{"compound": "MgO", "system": "+2% equibiaxial strain in (110), other strain components zero", "method": "vdW-DF", "E(ε) − E(0) [meV atom⁻¹]": 8.771, "mean in-plane normal stress in the tension-positive convention [GPa]": 6.703}